DFT results

With r2SCAN+rVV10, we obtain for the reaction Ni(CO)* + 2 Cl* → Ni vacancy + NiCl2(CO)(g) at a top Ni atom (originally bonded to 5 Cl) on NiCl2(10-14) surface (1.44 nm² cell) (remark: not checked against measurements; another spin state is close in energy) a desorption energy of the volatile etch product of 3.30 eV.

Calculations on Ru3(CO)10(NO)2 (solid) (molecular crystal, space group P21/c, 4 formula units per primitive cell) with PBE0-D4//rev-vdW-DF2 (remark: the same calculation in rev-vdW-DF2 missed its lab check on differences between like compounds; the crystal wasn't fully relaxed) yield an E_sub (no ZPE or thermal corrections) of 108.7 kJ/mol, a ΔH_subl at 298 K (est., static energy less 2RT) of 103.7 kJ/mol and a D4 contribution to ΔE_sub (static) of 124.4 kJ/mol.

Calculations on the loss of H⁻ from HfHCl on gas-phase electron attachment to leave neutral HfCl with r2SCAN-D4//ωB97X-D3(BJ) (remark: not checked against measurements) yield a thermodynamic threshold energy at 0 K of 2.33 eV.

With PBEsol on rescaled r2SCAN geometries, we obtain for an unsupported 0.83-nm-thick nanosheet with (010) faces, made of NiSi (nickel monosilicide) in Pnma (5 atomic layers, 300 K, current along [100]) (remark: not checked against measurements) a width-normalised Sharvin conductance G_Sh/W of 5.63 G₀/nm, a conductance per unit cross-section in the ballistic limit of 0.524 ×10¹⁵ S/m², a ballistic conductance per unit area relative to bulk of 0.801 and a bulk-normalized conductivity (CRTA, same τ as bulk) of 0.511.

Calculations on the reaction HF(g) → F(surface) + 1/2 H2(g) on initially bare Si(100), with buckled dimers (p(2×2)), after adsorbing 8.5 F per nm² (1.18 nm² cell) with rev-vdW-DF2//r2SCAN+rVV10 (remark: r2SCAN+rVV10 missed its lab check on metals; a rebuilt layer, which a real surface needn't reach) yield a mean differential reaction energy over the range from zero to this coverage of -1.76 eV.

With r2SCAN on r2SCAN+rVV10 geometries, we obtain for a Si atom (in H5Si2; bonded to 3 H and Si) of reacted Si2H6 (split into H5Si2 (on O) and H (on Al)) on clean α-Al2O3(0001) surface (coverage 0.73 per nm²) (remark: other products may be lower) a Q_Bader of Si (ground state) of 1.91 e, a Bader atomic charge q(Si) in the core-hole final state, hole charge counted of 0.87 e and a Bader electrons gained by the adsorbate upon core-hole creation (overestimates the charge transfer) of 0.24.

Calculations on CrB-type NbB in Cmcm (averaged over orientations, single crystal with fully diffuse surfaces) with PBEsol + a Boltzmann size-effect model (remark: not checked against measurements; its bulk resistivity comes from a calculation that missed its lab check) yield a thin-film resistivity at 295 K and 5 nm thickness of 22.2 μΩ-cm, a thin-film resistivity at 295 K and 10 nm thickness of 16.0 μΩ-cm, a thin-film resistivity at 295 K and 20 nm thickness of 12.5 μΩ-cm and a thin-film resistivity at 295 K and 50 nm thickness of 10.3 μΩ-cm.

Calculations on the reaction of [ZrCl2(OH)2(H2O)2] with H⁺ and Cl⁻ in water to give [ZrCl3(OH)(H2O)2] and H2O with PBE0-D3(BJ)/SMD//B3LYP-D4 with no outer waters and a literature proton hydration energy (remark: not checked against measurements, and ωB97M-V/SMD's mean absolute error on binding constants is 8.1 log units) yield a log_10 K (25 °C) of 6.9.

Calculations on tetragonal (P42/nmc) HfO2 with Y on 6.25% of the cation sites and compensating vacancies on 1.56% of the O sites (clamped to the polar phase's (111) plane at -1% biaxial strain, in its own lowest orientation, one quasi-random Hf30Y2O63 cell) with r2SCAN+rVV10 (remark: the tetragonal cell is distorted, and is tetragonal only on average) yield a mean Born charge of yttrium of 3.98 e, a mean Born charge of hafnium of 5.21 e and a mean Born charge of oxygen of -2.61 e.

Calculations on monoclinic (P21/c) ZrO2 with Ba on 3.12% of the cation sites and compensating vacancies on 1.56% of the O sites (clamped to the polar phase's (111) plane at +3% biaxial strain, in its own lowest orientation, one quasi-random Zr31BaO63 cell) with GGA-PBEsol (remark: not checked against measurements) yield a pseudocubic lattice parameter, shortest axis of 4.997 Å, an intermediate edge length of the pseudocubic cell of 5.172 Å and a maximum pseudocubic lattice parameter of 5.364 Å.

With collision theory for hard spheres 5 Å across, we obtain for the gas-phase oxidative addition Rh(EtCp) + SiH4 → RhH(EtCp)(SiH3) (remark: not checked against measurements; no saddle was found, and the real rate may be far lower; needs a change of spin, so may be far slower; may be far slower at low pressure) a decadic logarithm of an upper limit on the high-pressure rate constant k_∞ (cm³ molecule⁻¹ s⁻¹) on the singlet potential energy surface at 100 °C of -9.4, a decadic logarithm of an upper limit on the high-pressure rate constant k_∞ (cm³ molecule⁻¹ s⁻¹) on the singlet potential energy surface at 200 °C of -9.3, a decadic logarithm of an upper limit on the high-pressure rate constant k_∞ (cm³ molecule⁻¹ s⁻¹) on the singlet potential energy surface at 300 °C of -9.3 and a decadic logarithm of an upper limit on the high-pressure rate constant k_∞ (cm³ molecule⁻¹ s⁻¹) on the singlet potential energy surface at 400 °C of -9.2.

Calculations on Mo80C20 in amorphous form (melt-quenched) with GGA-PBEsol (remark: a learned potential made the glass) yield a density of states at the Fermi level of 0.69 states/(eV atom).

With transition-state theory on r2SCAN+rVV10 with PBEsol's prefactor, we obtain for a single Cu adatom on Ru(0001) with Si in a quarter of its top layer (remark: not checked against measurements; the slab's magnetism may be an artefact; the added element's arrangement is assumed) an adatom hop rate per path along the easy diffusion direction at 25 °C of 2.5e+09 s⁻¹, an adatom hop rate per path along the easy diffusion direction at 100 °C of 9.6e+09 s⁻¹ and an adatom hop rate per path along the easy diffusion direction at 250 °C of 4.5e+10 s⁻¹.

With r²SCAN, we obtain for interstitial oxygen (O_i) diffusion in W (wolfram) in Pm-3n (at the highest saddle for diffusion in three dimensions, O next to 5 W) (remark: rough, from a coarse k-mesh) a V_rel of 8.5 Å^3.

With r²SCAN, we obtain for N on O's site next to interstitial H in monoclinic ZrO2 in P21/c (charge 0, on the O site with 3 Zr at 2.05 to 2.16 Å) a q_Bader(Zr) for one atom 2.2 Å from the defect center of 2.62 e, a q_Bader(Zr) for one atom 2.3 Å from the defect center of 2.63 e, a q_Bader(Zr) for one atom 2.4 Å from the defect center of 2.62 e, a q_Bader(O) for one atom 2.4 Å from the defect center of -1.31 e, an average Bader charge of 2 O atoms 2.6 Å from the defect center of -1.36 e and an average Bader charge of 2 O atoms 2.7 Å from the defect center of -1.30 e.

Calculations on H_i defect in amorphous In-Ga-Zn oxide, cation ratio In:Ga:Zn = 5:1:3 (mean over sites) with HISS + transition-state theory with r2SCAN prefactors (remark: a learned potential made the glass; not checked against measurements; in r2SCAN it would probably ionise first at some sites; a larger cell would probably lower r2SCAN's barrier at some sites) yield a log10 of the hop rate (s⁻¹) for the lowest-barrier H jump between metal atoms, charge state -1, 100 °C of 2.1, a log10 of the hop rate (s⁻¹) for the lowest-barrier H jump between metal atoms, charge state -1, 250 °C of 5.2 and a log10 of the hop rate (s⁻¹) for the lowest-barrier H jump between metal atoms, charge state -1, 400 °C of 7.0.